First-principles data

Ag4Zn2Si2Se3S5 (P1) by PBEsol+U (remark: doubtful: it includes the strain energy of another functional's geometry) -> ΔH_mix relative to Ag2ZnSiS4 (Pc) and Ag2ZnSiSe4 (Pc) 0.390 meV atom⁻¹